According to DFT-r2SCAN, Fe₃Co₃Sn₂ (Pmmm) has a ρ of 8.98 g/cm^3, an energy relative to competing phases of 236 meV per atom, a cohesive energy of 4.27 eV atom⁻¹ and a DOS at the Fermi level of 0.35 per eV per atom.